Calculated properties

[DFT-HSE06] near-interface oxygen interstitial in SiO2/Si(001) model 2, 0.1 Å into the Si from interface 1, bonded to 2 Si at charge 0 (remark: one site in one model; shallow levels aren't counted): charge state stable for all Fermi levels in the Si band gap = 0.00 e
[DFT-HSE06] Si dangling bond (backed by two Si and one O) with added H near the interface of Al-doped HfO2/SiO2 on Si(001), 0.5 Å deep in Si, interface 4, bottom Si(001)/SiO2 interface (remark: one site in one model; shallow levels aren't counted; a lower structure may be missing): charge state stable for all Fermi levels in the Si band gap = 0.00 e
[HISS] Si(001)/Si4O5N2 interface, Si dangling bond (backed by three Si, a centre of the Pb family) with added SH near the interface, at a depth of 0.9 Å in the Si from interface 1 (remark: one site in one model; shallow levels aren't counted; a lower structure may be missing): charge state stable for all Fermi levels in the Si band gap = 0.00 e
[DFT-HSE06] V_O near an interface of Hf0.5Zr0.5O2/SiO2/Si(001), 4.6 Å into the amorphous Hf0.5Zr0.5O2 from interface 2, the first interface of SiO2 with Hf0.5Zr0.5O2, at a site bonded to 2 Hf + 1 Zr (remark: one site in one model; shallow levels aren't counted; a lower structure may be missing): charge state stable for all Fermi levels in the Si band gap = 2 e
[DFT-HSE06] H-decorated N vacancy close to the interface of Si2N2O on Si(001), at a depth of 0.2 Å in the Si from interface 1 (remark: one site in one model; shallow levels aren't counted; the defect moves or rebonds away from this site; includes a wider rearrangement of the stack): charge state stable for all Fermi levels in the Si band gap = 0.00 e
[HISS] interstitial O near the HfO2/Si(001) interface, 0.7 Å into the Si from interface 1, the upper (001) face of Si against HfO2, bonded to 2 Hf + 1 Si at charge 0, bonded to 3 Hf at charge -2 (remark: one site in one model; shallow levels aren't counted; the defect moves or rebonds away from this site): charge state stable for all Fermi levels in the Si band gap = 0.00 e
[DFT-HSE06] a Si dangling bond (backed by two Si and one O) with added Cl near the interface of Al2O3 on Si(001), 0.6 Å into the Si from interface 1, the upper (001) face of Si against Al2O3 (remark: one site in one model; shallow levels aren't counted; a lower structure may be missing): charge state stable for all Fermi levels in the Si band gap = 0.00 e